Formula, Space group, Case, Method, Remark, Result, experimental value
ScB2 (scandium boride), P6/mmm, fixed AlB2 cell, PBEsol, -, Debye temperature (elastic) 1292 K, "unstrained ScB2 (AlB2 type, P6/mmm): Debye temperature 1020 K"
Ba3Sc2O6 (barium scandium oxide), I4/mmm, -, PET-MAD-S 1.6 (machine-learned potential), -, V/N 16.8 Å3/atom, -
Sr2PtZnN, P4/mmm, on the lattice of Sr2NiZnN, HSE06, doubtful, electronic DOS in a window of about ±0.2 eV centered on the Fermi energy 0.505 states/eV per atom, -
intermetallic Hf4RhZn, P4/mmm, +1% biaxial strain parallel to (001), MACE-MPA-0 (machine-learned potential), -, V/N 19.3 Å3/atom, -
TaO2, P-3m1, -, LDA+SOC, -, electronic DOS in a window of about ±0.2 eV centered on the Fermi energy 0.666 states/eV per atom; ⟨vF⟩ 3.246 10⁵ m/s, -
RbLiGeF6, P312, -, PBEsol+U, -, V/N 15.5 Å3/atom, -
intermetallic ZrAg5, P-62m, -, SOGGA11, -, formation enthalpy 0.00 eV atom⁻¹, -
BiTlSe3 (bismuth thallium selenide), R3m, -, r2SCAN+D3(BJ), -, electron effective mass m* 0.24 m_e, -